{"formula": "WSTe", "case": "2D slab", "xc": "PBEsol", "calculated widest gap near the Fermi level [eV]": 1.321, "calculated gap between filled and empty levels [eV]": 1.321}